Computed values

At the r2SCAN+rVV10 level, a surface Cu atom (bonded to 9 Cu, and to Si of the adsorbate; 0.1 Å below the adsorbate-free surface's top heavy atom; one of 2 alike) beside the adsorbed product of the step SiH2* → SiH* + H* (earlier: SiH4 dissociates at its bond to H, then the fragment gives H to the face) on clean Cu(111) (coverage 1.14 per nm²) (remark: the product may have lower forms) shows a shortest bond length Cu-Cu of 2.41 Å, a longest bond length Cu-Cu of 2.83 Å and a bond length Cu-Si (to the adsorbate) of 2.20 Å.